PET-MAD-S 1.6 (machine-learned potential) run on gray tin (tin), -3% uniaxial strain along [110], other dimensions held finished: energy difference ΔE with respect to the unstrained lattice = 7.304 meV atom⁻¹, uniaxial stress (tension positive) = -2.146 GPa
N12 run on Ag2Pt5 intermetallic (I4/mmm, No. 139) finished: mean atomic volume = 15.6 Å³/atom
rev-vdW-DF2 run on niobium ruthenium aluminum carbide Nb6RuAlC4 (P-6m2, No. 187) (remark: doubtful: it includes the strain energy of another functional's geometry) finished: ΔH_f = -0.56 eV/atom
HSE run on GeNb2GaSb2 (P-4m2, No. 115) finished: ΔH_f = -0.44 eV/atom
r²SCAN run on BaZn2Ni intermetallic (R3m, No. 160) finished: crystal density = 6.031 g/cm^3, average nearest-neighbor distance = 2.639 angstrom, unit-cell edge length a = 4.299 angstrom, average distance from the Zn site to its 6 nearest neighbors = 2.522 angstrom
GGA-PBEsol run on cesium mercury hafnium sulfide Cs2Hg3Hf2S8 (P-1, No. 2) finished: average electron effective mass = 0.40 m₀
r²SCAN run on TiNb2Al9 (Fmmm) finished: ρ(300 K) = 24.1 micro-ohm cm
GGA-PBEsol run on tantalum niobium tungsten silicide TaNbWSi6 (Fmm2, No. 42) finished: bulk modulus K = 202 GPa
r²SCAN run on AuCuGa intermetallic (P3m1, No. 156) finished: mean atomic volume = 15.1 Å³/atom
HSE run on Rh2Al2Sn intermetallic (P-3m1, No. 164), on the lattice of Rh2In2Sn finished: computed band gap E_g = 0.00 eV
r²SCAN+rVV10 run on actinium lutetium sulfide AcLuS3 (Cmcm, No. 63), on the lattice of AcLuSe3 finished: computed lowest direct bandgap = 1.960 eV
TPSS run on MnRh2Al3 intermetallic (P4/mmm, No. 123), +1% biaxial strain in the (110) plane finished: total magnetic moment per atom = 0.39 Bohr magnetons per atom
HSE run on SrGeSO6 (P312) finished: computed lowest direct bandgap = 5.874 eV
RPA@r²SCAN run on lanthanum gold silicide LaAu2Si2 (I4/mmm, No. 139) finished: ΔH_f = -0.60 eV/atom
LDA (VWN) run on YAu5 intermetallic (P6/mmm, No. 191), on the lattice of YZn5 finished: D(E) averaged from about 0.2 eV below to about 0.2 eV above E_F = 0.583 states/eV per atom
PET-OMat-S (machine-learned potential) run on Mg2Zn3SSe4 (R3m), +0.8% biaxial strain in the (10-10) plane finished: lowest ω_opt(Γ) (< 0 if imaginary) = 35.88 cm-1
r²SCAN run on WMoCuAl9 intermetallic (P312, No. 149) finished: D(E) averaged from about 0.4 eV below to about 0.4 eV above E_F = 0.448 states/eV per atom
MACE-MPA-0 (machine-learned potential) run on AgCuNiSnTe4 (I-4, No. 82) finished: ΔH_f = -0.14 eV/atom
GGA-PBEsol run on ordered Cs2CaTe1.5S0.5 (Cm, No. 8), +3% shear strain between [001] and [010] finished: computed band gap E_g = 2.23 eV
vdW-DF-cx run on LaNi intermetallic (Cmcm, No. 63) finished: mean atomic volume = 21.9 Å³/atom
MS1 run on chromium disulfide (P-3m1, No. 164) finished: D(E) averaged from about 0.4 eV below to about 0.4 eV above E_F = 0.523 states/eV per atom, spin polarization near the Fermi level = 65.37 %, largest local magnetic moment (spin contribution) = 2.616 μB
r²SCAN run on barium tin sulfide BaSnS3 (C2/m, No. 12) finished: average distance from the Sn site to its 6 nearest neighbors = 2.571 angstrom
r²SCAN+rVV10 run on In2B3As2Sb3 (Imm2, No. 44) finished: D(E) averaged from about 0.2 eV below to about 0.2 eV above E_F = 0.136 states/eV per atom
GGA-PBEsol run on Sc2TaAsO8 (Cmmm, No. 65) finished: average electron effective mass = 0.66 m₀
SevenNet-l3i5 (machine-learned potential) run on calcium ruthenium boride CaRu3B2 (P6/mmm, No. 191) finished: bulk modulus K = 220 GPa
r²SCAN+SOC run on ScNb4Cu intermetallic (P4/mmm, No. 123), on the lattice of ScZr4Cu finished: computed band gap E_g = 0.00 eV
GGA-PBEsol run on ordered AgCd0.5Zn1.5Al0.5Ga0.5S4 (P1, No. 1) finished: bulk modulus K = 73 GPa
r²SCAN run on MgCu2SiS4 (I-42m, No. 121), +0.75% biaxial strain in the (001) plane finished: static dielectric constant κ = 8.3
r²SCAN50 run on Al4AsSb3 (Pmm2) finished: mean atomic volume = 26.9 Å³/atom
GGA-PBEsol run on TiV2Ru intermetallic (Immm, No. 71) finished: lowest ω_opt(Γ) (< 0 if imaginary) = 186.7 cm-1, electron-phonon interaction constant lambda = 0.276, mean free path of electrons at 300 K = 10.32 nm
GGA-PBEsol run on TlSeS (P2_1/c, No. 14) finished: hole effective mass m_h* harmonically averaged over directions = 0.434 m₀
B3LYP run on hexagonal-diamond germanium finished: computed band gap E_g = 0.88 eV